{"formula": "Au2Cu", "sg": "P-3m1", "case": "(0001) surface, 19.8 Å film", "xc": "PBEsol", "mean distance to the nearest neighbour [Å]": 2.653, "distance between the film's outermost nuclei [Å]": 17.50, "shortest distance between two atoms [Å]": 2.650}
{"formula": "SbBr3", "sg": "R-3", "case": "sheet, 1 layer", "xc": "r²SCAN+D3(BJ)", "mean distance to the nearest neighbour [Å]": 2.592, "height between the outermost atoms [Å]": 3.268, "lattice constant a [Å]": 7.261}
{"formula": "LaRhSi3", "sg": "I4mm", "case": "(100) surface, 8.6 Å film", "xc": "PBE", "mean distance to the nearest neighbour [Å]": 2.542, "distance between the film's outermost nuclei [Å]": 6.463, "shortest distance between two atoms [Å]": 2.316}
{"formula": "(100) B3N2As surface", "sg": "Imm2, #44", "case": "slab thickness = 4.3 Å", "xc": "PBE", "mean distance to the nearest neighbour [Å]": 1.612, "distance between the film's outermost nuclei [Å]": 3.742, "shortest distance between two atoms [Å]": 1.475}
{"formula": "(100) Ag3Sb surface", "sg": "Pmmn, #59", "case": "slab thickness = 4.8 Å", "xc": "PBEsol", "mean distance to the nearest neighbour [Å]": 2.903, "distance between the film's outermost nuclei [Å]": 2.438, "shortest distance between two atoms [Å]": 2.880}
{"formula": "Cr3MnGaAl", "sg": "P4mm", "case": "(110) surface, 6.1 Å film", "xc": "PBEsol", "remark": "doubtful", "mean distance to the nearest neighbour [Å]": 2.364, "distance between the film's outermost nuclei [Å]": 4.777, "shortest distance between two atoms [Å]": 2.226}
{"formula": "(10-10) PdNi2 surface", "sg": "P-3m1, #164", "case": "slab thickness = 9.1 Å", "xc": "PBE", "mean distance to the nearest neighbour [Å]": 2.457, "distance between the film's outermost nuclei [Å]": 7.618, "shortest distance between two atoms [Å]": 2.383}
{"formula": "(010) LuRuB4 surface", "sg": "Pbam, #55", "case": "slab thickness = 5.7 Å", "xc": "PBE", "mean distance to the nearest neighbour [Å]": 1.923, "distance between the film's outermost nuclei [Å]": 4.171, "shortest distance between two atoms [Å]": 1.694}
{"formula": "(110) zinc telluride surface", "sg": "F-43m, #216", "case": "slab thickness = 15.0 Å", "xc": "PBEsol", "mean distance to the nearest neighbour [Å]": 2.599, "distance between the film's outermost nuclei [Å]": 13.26, "shortest distance between two atoms [Å]": 2.571}
{"formula": "(0001) alpha-quartz silicon dioxide surface", "sg": "P3221, #154", "case": "slab thickness = 16.3 Å", "xc": "PBEsol", "mean distance to the nearest neighbour [Å]": 1.604, "distance between the film's outermost nuclei [Å]": 15.43, "shortest distance between two atoms [Å]": 1.520}
{"formula": "(100) ordered W0.5Mo0.5Si2 surface", "sg": "C2/m, #12", "case": "slab thickness = 3.9 Å", "xc": "PBEsol", "mean distance to the nearest neighbour [Å]": 2.497, "distance between the film's outermost nuclei [Å]": 2.457, "shortest distance between two atoms [Å]": 2.457}
{"formula": "α-germanium monoselenide", "sg": "Pnma, #62", "case": "nanosheet, 1 ML", "xc": "rev-vdW-DF2", "mean distance to the nearest neighbour [Å]": 2.545, "height between the outermost atoms [Å]": 2.577, "lattice constant a [Å]": 3.958, "lattice constant b [Å]": 4.260}
{"formula": "ordered Sn0.5Ge0.5Se1.5S0.5", "case": "nanosheet", "xc": "PBEsol", "mean distance to the nearest neighbour [Å]": 2.535, "height between the outermost atoms [Å]": 3.148, "lattice constant a [Å]": 7.291, "lattice constant b [Å]": 12.65, "mean distance from Se to its 3 nearest neighbours [Å]": 2.617, "mean distance from S to its 3 nearest neighbours [Å]": 2.533}
{"formula": "HfTiSe2Te2", "sg": "P2/m", "case": "sheet, 2 layers", "xc": "PBE+D3(BJ)", "mean distance to the nearest neighbour [Å]": 2.656, "height between the outermost atoms [Å]": 10.03, "mean spacing of the layers [Å]": 6.380}
{"formula": "YScN2", "sg": "P4/mmm", "case": "(110) surface, 9.4 Å film", "xc": "PBEsol", "mean distance to the nearest neighbour [Å]": 2.229, "distance between the film's outermost nuclei [Å]": 7.132, "shortest distance between two atoms [Å]": 2.114}
{"formula": "(010) SnGe2Te3 surface", "sg": "Cm, #8", "case": "slab thickness = 8.5 Å", "xc": "PBEsol", "mean distance to the nearest neighbour [Å]": 2.798, "distance between the film's outermost nuclei [Å]": 6.605, "shortest distance between two atoms [Å]": 2.758}
{"formula": "Ni2AsI", "case": "(11-20) film, about 8 Å thick (on the ordered crystal's own axes), with Br for the outermost I", "xc": "PBE", "mean distance to the nearest neighbour [Å]": 2.371, "height between the outermost atoms [Å]": 7.650, "distance from a replaced site to the nearest atom of the rest of the film [Å]": 2.383}
{"formula": "(001) aluminum orthophosphate surface", "sg": "P21, #4", "case": "slab thickness = 4.5 Å", "xc": "PBE", "mean distance to the nearest neighbour [Å]": 1.577, "distance between the film's outermost nuclei [Å]": 2.415, "shortest distance between two atoms [Å]": 1.533}
{"formula": "KMo3Te3", "sg": "P63/m", "case": "(0001) surface, 6.8 Å film", "xc": "PBEsol", "mean distance to the nearest neighbour [Å]": 2.775, "distance between the film's outermost nuclei [Å]": 4.787, "shortest distance between two atoms [Å]": 2.432}
{"formula": "(010) LiBC5 surface", "sg": "Amm2, #38", "case": "slab thickness = 11.5 Å", "xc": "PBE", "mean distance to the nearest neighbour [Å]": 1.528, "distance between the film's outermost nuclei [Å]": 10.25, "shortest distance between two atoms [Å]": 1.253}
{"formula": "(100) CaCo2As2 surface", "sg": "I4/mmm, #139", "case": "slab thickness = 6.0 Å", "xc": "PBE", "mean distance to the nearest neighbour [Å]": 2.412, "distance between the film's outermost nuclei [Å]": 4.433, "shortest distance between two atoms [Å]": 2.203}
{"formula": "(100) BaAl4 surface", "sg": "I4/mmm, #139", "case": "slab thickness = 9.0 Å", "xc": "PBEsol", "mean distance to the nearest neighbour [Å]": 2.830, "distance between the film's outermost nuclei [Å]": 6.994, "shortest distance between two atoms [Å]": 2.640}
{"formula": "(010) TiPdSi2 surface", "sg": "Pmc21, #26", "case": "slab thickness = 9.6 Å", "xc": "PBE", "mean distance to the nearest neighbour [Å]": 2.439, "distance between the film's outermost nuclei [Å]": 8.878, "shortest distance between two atoms [Å]": 2.378}
{"formula": "cubic CsO4Cl", "sg": "F-43m", "case": "(110) surface, 8.6 Å film", "xc": "PBE", "remark": "doubtful: the cell's symmetry or starting geometry may have kept it from a lower structure", "mean distance to the nearest neighbour [Å]": 1.776, "distance between the film's outermost nuclei [Å]": 7.972}